Simulation summary

## zinc- and titanium-codoped wurtzite Al0.75Sc0.25N, with 8.33% and 8.33% of cation sites occupied, respectively, zero stress, single Al28Sc12Ti4Zn4N48 SQS, homogeneous polarization switching via the nonpolar h-BN-like phase
HSE06 on r²SCAN+rVV10 geometries results
remark: not checked against measurements
energy barrier to polarisation reversal, ΔEb: 78.0 meV per formula unit

## strontium- and hafnium-codoped wurtzite GaN, with 12.5% and 12.5% of cation sites occupied, respectively, unstressed, one Ga36Sr6Hf6N48 SQS, +P to −P along the lowest unconstrained path located, 48 f.u. switched
DFT-PBEsol results
remark: not checked against measurements
energy barrier to polarisation reversal, ΔEb: 63.8 meV per formula unit